Calculated properties

thermal AB-cycle ALD of TaSi2 (A = Ta(CH3O)5, B = SiH3CH3) on Si-terminated TaSi2(10-12), doses: 10 Pa for 2 s then 100 Pa for 10 s, with 5 s purges by a mean-field microkinetic model on RPBE//rev-vdW-DF2 (worse than guessing on published processes) (remark: this model missed its lab check; growth from the precursor alone may be false; the model has no sink for the precursor's carbon, so any that stays limits growth; saturation is unsure, as dense layers rebuild the surface; no growth of TaSi2, with solid SiC favoured; that may be false, as this functional puts deposition too far uphill) -> net Si growth per cycle (300 °C) 0.00 atoms/nm², net Ta growth per cycle (300 °C) 0.00 atoms/nm², net Si growth per cycle (400 °C) 0.00 atoms/nm², net Ta growth per cycle (400 °C) 0.00 atoms/nm²